Simulation summary

At the DFT-HSE06 level, the LaY(AsO$_{4}$)$_{2}$(001) surface (space group I$\bar{4}$) (2 O termination above LaAs, from the bulk band edges) shows an electron affinity of 1.96 eV. According to DFT-HSE06, S vacancy in Ga4Se3S (space group P63mc) has an ε(−/0) − E$_{v}$ of 1.29 eV, an E$_{c}$ − ε(−/0) of 0.69 eV, an ε(2−/−) − E$_{v}$ of 1.38 eV and an E$_{c}$ − ε(2−/−) of 0.60 eV.